First-principles data

According to DFT-PBEsol, carbon-site iron in 3C-silicon carbide (charge-neutral defect, Fe relaxed from the lattice site to an interstitial-like position next to a vacancy) (remark: from a small supercell, whose images affect the defect strongly) has a distance r(Fe–Si) to the 3 nearest Si atoms adjacent to Fe or to its site before relaxation of 2.10 angstrom, a distance r(Fe–C) to the 3 nearest C atoms adjacent to Fe or to its site before relaxation of 2.16 angstrom and an iron–silicon separation for the 4th closest Si in the combined coordination environment of Fe and its unrelaxed site of 3.10 angstrom.